Formula & Case & Theory & Remark & Schottky barrier height for electrons [eV] & Hole barrier height [eV] \\
\hline
Te-doped NiSi(101)/Si(111) interface (Te on Si site) & 1.95 x 10^14 cm^-2 & DFT-r2SCAN & an idealized interface; this method failed its lab check & 0.29 & 0.49 \\